First-principles data

At the SCAN+rVV10 level, MgAs3P [Pc, no. 7] (remark: doubtful: it includes the strain energy of another functional's geometry) shows a formation energy of -0.29 eV/atom.
According to r2SCAN meta-GGA, Mo3Pt2N [P4132, no. 213] has a formation energy of -0.41 eV/atom.
According to DFT (PBEsol), ordered In0.6Al0.4P0.6Sb0.4 [R3m, no. 160] has a formation energy of -0.16 eV/atom.
According to HSE06 hybrid DFT, perovskite rubidium copper trifluoride [I4/mcm, no. 140] has a formation energy of -2.10 eV/atom.
At the DFT-LDA level, VNi2Zn [P4/mmm] (remark: doubtful: it includes the strain energy of another functional's geometry) shows a formation energy of -0.25 eV/atom.
According to SCAN+rVV10, strontium zinc niobate [P-3m1, no. 164] (remark: doubtful: it includes the strain energy of another functional's geometry) has a formation energy of -3.11 eV/atom.
According to r2SCAN meta-GGA, Ba5ZnCd5 [Amm2, no. 38] has a formation energy of -0.28 eV/atom.
At the DFT-LDA level, BaLaNi2As2 [P-3m1] (remark: doubtful: it includes the strain energy of another functional's geometry) shows a formation energy of -0.94 eV/atom.